First-principles data

According to PBEsol ΔSCF on r2SCAN geometries, an yttrium-for-zirconium substitution paired with an aluminum-for-zirconium substitution in ordered Hf0.5Zr0.5O2 (Pc) (polar orthorhombic phase, Hf and Zr in alternate (001) planes, charge 0, atom: Y with 7 O at 2.19 to 2.37 Å, part of the defect) (remark: such values missed their lab check, which had only other elements) has a core-level Y 3d binding-energy shift (relative to Y on Hf's site at charge -1) of 0.31 eV.
At the PBEsol ΔSCF on r2SCAN geometries level, a nitrogen-for-oxygen substitution paired with a germanium-for-yttrium substitution in cubic yttrium oxide (charge -2, on the Y site with 6 O at 2.28 Å, atom: Y with 5 O at 2.18 to 2.38 Å and 1 N at 2.36 Å, 2.4 Å from the defect) (remark: such values missed their lab check, which had only other elements) shows a core-level Y 3d binding-energy shift (relative to the same site in the perfect crystal) of -0.90 eV and a core-level Y 3d binding-energy shift (relative to the mean over Y's sites in the perfect crystal) of -0.93 eV.
According to HSE06 ΔSCF on r2SCAN geometries, a zirconium-for-lanthanum substitution paired with an yttrium-for-lanthanum substitution in A-lanthanum oxide (charge +1, on the O site with 4 La at 2.37 to 2.45 Å, atom: Y with 7 O at 2.27 to 2.67 Å, part of the defect) (remark: such values missed their lab check, which had only other elements) has a core-level Y 3d binding-energy shift (relative to Y on La's site at charge 0) of -0.09 eV.